Simulation summary

crystal & space group & case & method & remark & result \\
\hline
ZnAc2O4 & I4/mmm & -1% biaxial strain in the (001) plane & HSE06+BSE & - & binding energy of the lowest Q = 0 exciton 0.361 eV; BSE refractive index at 589 nm 2.101 \\
La$_2$ScInN & P4/mmm, #123 & - & DFT-PBEsol & - & calculated VBM–CBM gap 0.00 eV \\
wolframite InTaO$_4$ & - & strained +1.5% in shear between [100] and [010] & HSE06@PBE & - & calculated lowest direct bandgap 5.628 eV \\
Ti$_2$Br$_5$Cl & Amm2, #38 & lattice parameters set to Zr$_2$Br$_5$Cl values & rVV10 & doubtful: two programs disagree under rVV10 & magnetization M 0.05 Bohr magnetons per atom \\
Ta4InGa & C2/m & - & r²SCAN-L & - & DOS within ~0.2 eV of E$_F$ 0.823 states/eV per atom \\
Sc$_2$V$_2$AsP$_3$O$_{16}$ & Cm, #8 & magnetic moments reversed on every other (001) plane & TASK & - & highest spin magnetic moment among all atomic sites 1.988 Bohr magnetons \\
B$_2$Al$_2$NP$_3$ & P3m1, #156 & - & HSE12s & - & calculated VBM–CBM gap 0.42 eV \\
BaLa$_2$Ir & R$\bar{3}$m, #166 & +1% biaxial strain parallel to (0001), zero out-of-plane strain & TM & - & calculated VBM–CBM gap 0.00 eV \\